DFT results

CdZnS2 (space group P-4m2) by PBEsol -> electron effective mass m* 0.14 m_0
B1 titanium carbide by PBEsol -> electron-phonon resistivity at 300 K 12.5 μΩ-cm; vs measured: resistivity 52 μΩ cm (NaCl type, 298 K)
perovskite potassium magnesium fluoride, (001) plane strained biaxially by +2.4%, remaining dimensions unchanged by HSE06 -> calculated E_gap 9.15 eV
zinc-blende BeS (space group F-43m), at 9 GPa by WC -> electron effective mass m* 0.34 m_0
zinc-blende ZnSe (space group F-43m), at 0.5 GPa by PBE+D3(BJ) -> harmonic average of the effective mass of holes over crystal directions 0.229 m_0; vs measured: ZnSe (zincblende, F-43m) at ambient pressure: hole mass 0.6 m_e
LiNiBC (space group P4/nmm) by MACE-MPA-0 (machine-learned potential) -> ΔE_f 0.38 eV atom⁻¹
TaNb2CN2 (space group P-6m2) by r2SCAN -> B_0 318 GPa
VSi3 (space group I4/mmm) by PBEsol -> ΔE_f 0.00 eV atom⁻¹